Compound  Space group  System  Method  Result
V10Ge7  P-31m, trigonal  Al incorporated on the Ge sublattice (6-fold site), 7.14% Al doping  HSE06  density of states within about 0.4 eV of the Fermi level 0.489 states/eV per atom
Sr2ScSbO6  -  (010) film, about 11 Å thick, with Se for the outermost O  r²SCAN  ionization energy 6.17 eV